Simulation summary

α-cristobalite SiO2(101) with 4.9 single silanols per nm², reaction O-HfCl3* + H2O → O-HfCl2(OH)* + HCl (co-reactant's ligand exchange; following O-H* + HfCl4 → O-HfCl3* + HCl; the grafted Hf is bonded to one O and one OH of the surface), 1.63 nm² cell; ωB97M-V//r2SCAN+rVV10 (remark: not checked against measurements); pre-reaction adsorption energy, negative when bound -1.01 eV; reaction energy after desorption of the gaseous product, relative to the separated reactants 0.28 eV; energy of reaction from isolated reactants to isolated products, at the best site identified 0.24 eV; E(adsorbed products) − E(separated reactants), before desorption 0.00 eV; energy of desorption of the gaseous product 0.28 eV
F/Si(001)-(2×1), reaction H2(g) + F* → H* + HF(g) (exchange with a surface group; the two bonds swap partners) at a surface Si atom, surface supercell of 2.36 nm²; ωB97M-V//r2SCAN+rVV10 (remark: not checked against measurements); pre-reaction adsorption energy, negative when bound -0.08 eV; reaction energy after desorption of the gaseous product, relative to the separated reactants 0.84 eV; E(adsorbed products) − E(separated reactants), before desorption 0.45 eV; energy of desorption of the gaseous product 0.39 eV